Computed values

Task: estimate the LDA on r2SCAN+rVV10 geometries result for a free-standing (011) film of 8 cation layers cut from polar orthorhombic (Pca21) ZrO2 (polar axis c, with 1 NH3 taken up on each face per 38 Å² cell) (remark: not checked against measurements).
Answer: polymorph energy of the bulk from which the slab was cut, measured from the monoclinic (P21/c) bulk 40.1 meV per cation

Task: estimate the harmonic transition-state theory on RPBE//rev-vdW-DF2 result for the reaction Ta((CH3)3CNH)(NH2)* → Ta((CH3)3CNH)(NH)* + H* on N-terminated ε-TaN(10-11).
Answer: lg(k_fwd/s⁻¹) at 200 °C 5.6, lg(k_fwd/s⁻¹) at 300 °C 7.1, lg(k_fwd/s⁻¹) at 400 °C 8.1 and common logarithm of the rate constant of the back reaction in s⁻¹ per site, at 300 °C and unit coverages -2.2

Q: What does LAK on r2SCAN geometries give for a Ga atom (bonded to 5 O; 3.93 Å from the defect) at an O vacancy holding two H (charge 0; as two H on metals; the missing O was bonded to 3 Ga; nearest metals Ga at 1.6 Å, Ga at 2.0 Å, Ga at 2.1 Å, Ga at 3.5 Å and Ga at 3.5 Å) in amorphous oxide of Ga and Zn in the atomic ratio 5:1 (remark: such values missed their lab check; a learned potential made the glass; the sign means little, as η is near 1)?
A: The ⁷¹Ga quadrupolar coupling constant C_Q is -15.1 MHz.

Q: What does HSE06 on r2SCAN geometries give for an O atom (bonded to 3 Ga; 2.90 Å from the defect) at an O vacancy (charge 0; the missing O was bonded to 2 Ga and 2 Zn; nearest metals Ga at 1.4 Å, Ga at 1.6 Å, Zn at 2.1 Å, Zn at 2.6 Å and Ga at 3.4 Å) in amorphous Ga-Zn oxide (Ga:Zn = 2:1) (remark: such values missed their lab check; a learned potential made the glass)?
A: The ¹⁷O C_Q is 5.58 MHz.

Q: What does rev-vdW-DF2 give for Sc(acac)3 in the solid state (molecular crystal, space group Pbca, 8 formula units per primitive cell, hypothetical packing copied from the V analogue)?
A: The Sc-O bond length (avg.) is 2.102 angstrom, the shortest intermolecular O···H distance is 2.33 angstrom, the minimum intermolecular C–C distance is 3.30 angstrom, the shortest intermolecular C···H distance is 2.81 angstrom and the shortest intermolecular Sc···C distance is 4.15 angstrom.

Q: What does RPBE//rev-vdW-DF2 give for the dissociation of adsorbed MoI into adsorbed Mo and I on Mo(321) (remark: this method puts whole depositions too far uphill)?
A: The reaction energy at infinite separation of the adsorbed species is 0.13 eV.

Task: estimate the r2SCAN result for interstitial Sc in ScSi in Cmcm (remark: this method missed its lab check on diffusion in compounds; uses lower magnetic states in which it wasn't relaxed).
Answer: migration barrier along the a axis 0.82 eV, total activation enthalpy of diffusion along [100], ΔHf + ΔHm, at stoichiometry and 300 °C 6.59 eV, migration energy Em (∥ b) 1.72 eV, b-axis diffusion activation energy, E_f + Em, stoichiometric crystal at 300 °C 7.48 eV, activation energy for migration along [001] 0.88 eV and activation enthalpy for diffusion parallel to c, ΔHf + ΔHm, at stoichiometry and 300 °C 6.64 eV

Q: What does r2SCAN+rVV10//rev-vdW-DF2 give for 1,3-cyclohexadiene on the W(110) surface (chd: 1,3-cyclohexadiene) (remark: the same calculation in rev-vdW-DF2 missed its lab check)?
A: The adsorption energy E_ads (negative = bound) is -3.20 eV and the reaction energy of formation from gaseous CH4 and gaseous H2 is 4.20 eV.